According to PBEsol, eta-Sn₄Au (Ccce) (uniaxial [100] strain of +1.6%, laterally clamped) (remark: without LO-TO splitting) has a highest optical phonon frequency at Γ of 134 1/cm.
At the CHGNet 0.3.0 (machine-learned potential) level, SrLiP (P6̄m2) (-2.4% equibiaxial strain in (112̄0)) (remark: without LO-TO splitting) shows a highest optical phonon frequency at Γ of 399 1/cm.
At the r²SCAN level, A15 V3Au (Pm-3n) (+1.6% biaxial strain in the (110) plane) (remark: without LO-TO splitting) shows a highest optical phonon frequency at Γ of 238 1/cm.
According to r²SCAN, GaLi₃ (Fm3̄m) (remark: without LO-TO splitting) has a highest optical phonon frequency at Γ of 387 1/cm.
At the PBEsol level, VTl₂F₆ (Fm3̄m) (ε_[111] = +1.6%, uniaxial) (remark: without LO-TO splitting) shows a highest optical phonon frequency at Γ of 580 1/cm.
According to PET-OMAD-S (machine-learned potential), RhMoNb₂ (Fm3̄m) (remark: without LO-TO splitting) has a highest optical phonon frequency at Γ of 208 1/cm.
According to r2SCAN+D3(BJ), ZrTaS₃Te (P3m1) (remark: without LO-TO splitting) has a highest optical phonon frequency at Γ of 371 1/cm.
At the r²SCAN level, SnRuIrTi (I4̄m2) (remark: without LO-TO splitting) shows a highest optical phonon frequency at Γ of 246 1/cm.
At the r2SCAN+D3(BJ) level, Mo₃S₃Se₂Te (P3m1) (ε_[11̄00] = +1.6%, uniaxial) (remark: without LO-TO splitting) shows a highest optical phonon frequency at Γ of 450 1/cm.
According to r²SCAN, AlB₂As₃ (Imm2) (remark: without LO-TO splitting) has a highest optical phonon frequency at Γ of 637 1/cm.
According to PBEsol, TaTi₂LaO₈ (I4̄m2) (remark: without LO-TO splitting) has a highest optical phonon frequency at Γ of 858 1/cm.
According to PET-MAD-S 1.6 (machine-learned potential), Zn₂NbTi (P4/mmm) (ε_[100] = -2%, uniaxial) (remark: without LO-TO splitting) has a highest optical phonon frequency at Γ of 298 1/cm.
According to MACE-MPA-0+D3(BJ) (machine-learned potential), MgOCl (C2/m) (remark: without LO-TO splitting) has a highest optical phonon frequency at Γ of 888 1/cm.
At the PET-OMAD-S (machine-learned potential) level, Al₂Ga₄N₃P₃ (P3m1) (remark: without LO-TO splitting) shows a highest optical phonon frequency at Γ of 684 1/cm.
At the PBEsol level, Al4SiC4 (P63mc) (+3% uniaxial strain along [1-100], other dimensions held) (remark: without LO-TO splitting) shows a highest optical phonon frequency at Γ of 883 1/cm.
At the r²SCAN level, Li₃Cs₃Sb₂ (R3̄m) (remark: without LO-TO splitting) shows a highest optical phonon frequency at Γ of 450 1/cm.